Computed values

Task: estimate the PET-OMAD-S (machine-learned potential) result for Mg3GeC2N6 (C2/m) (remark: doubtful: the cell and its end members may not have kept one structure).
Answer: energy of mixing from MgCN2 and MgGeN2 in the R-3m structure 206.6 meV/atom